orthorhombic La4Pd3PtP2As2O4 in Fmm2, No. 42 by GGA-PBEsol → mean atomic volume 17.7 Å³ per atom
tetragonal NiPd2Zn3 in P4/mmm, No. 123 by SevenNet-0 (machine-learned potential) (remark: doubtful: it relaxed to a cell whose proportions differ from the given one's by over 8%) → mean atomic volume 13.8 Å³ per atom
Y2ScIrGa3SnGe in Pm by GGA-PBEsol → mean atomic volume 19.4 Å³ per atom
Fe2PtNi in R-3m by MACE-MPA-0 (machine-learned potential) → mean atomic volume 13.1 Å³ per atom
monoclinic CeRuSn in C2/m, No. 12 by PET-OMat-S (machine-learned potential) → mean atomic volume 23.0 Å³ per atom
rhombohedral La2Ru3Ni in R-3m, No. 166 by SevenNet-l3i5 (machine-learned potential) → mean atomic volume 18.6 Å³ per atom
tetragonal LiAg3Cl4 in I-42m, No. 121 by PET-OMAD-S (machine-learned potential) → mean atomic volume 24.0 Å³ per atom
tetragonal RuRh2Pd in P4/mmm, No. 123 by r²SCAN → mean atomic volume 14.0 Å³ per atom